compound & symmetry & case & functional & result \\
\hline
inverse spinel SnZn$_{2}$O$_{4}$ & P4$_{1}$22, no. 91 & substitutional La on the Sn site & r²SCAN & Bader charge on La for defect charge state q = -1 2.07 e \\
LaCl3(10-10) & - & top La atom (originally bonded to 8 Cl) carrying 1 C2H5 (the surface has 1 Cl fewer), 1.96 nm² cell & r2SCAN+rVV10 & atomic charge of La from Bader analysis 2.10 e; sum of the Bader charges of the ligands -0.54 e; outward displacement Δz of the lanthanum atom -0.05 angstrom; smallest bond length linking the lanthanum atom to the surface 2.90 angstrom; number of remaining La–surface bonds 7 \\